Computed values

Within DD-r2SCANH, the magnesium beryllium cadmium telluride MgBeCd2Te4 in Cm is found to have a calculated widest DOS gap near the Fermi level EF of 2.690 eV and a calculated occupied-unoccupied gap of 2.690 eV.